Zr₅Co₄Pt (P4/mmm) by DFT (r2SCAN) → electron occupation of the 4d subshell per zirconium atom 3.1, occupied Zr 4d band center relative to the Fermi level -2.49 eV, electron occupation of the 3d subshell per cobalt atom 7.7, occupied Co 3d band center relative to the Fermi level -2.51 eV, electron occupation of the 5d subshell per platinum atom 8.9, occupied Pt 5d band center relative to the Fermi level -4.22 eV
Sr₂LaTaN₄ (Pmn2₁) by DFT (r2SCAN) → volume per atom 20 Å³/atom
Rb₃NaTiO₄ (P2₁/c) by DFT (r2SCAN) → unsigned quadrupole coupling constant (QCC) of Ti 6.84 MHz, highest nuclear quadrupole resonance frequency of titanium 1.39 MHz
LaPdAuSn (P6₃mc) by DFT (r2SCAN) → unsigned quadrupole coupling constant (QCC) of Pd 39.7 MHz, highest nuclear quadrupole resonance frequency of palladium 11.9 MHz, EFG V_zz (Sn) 1.25 ×10²¹ V/m², Sn quadrupolar asymmetry parameter η_Q 0.00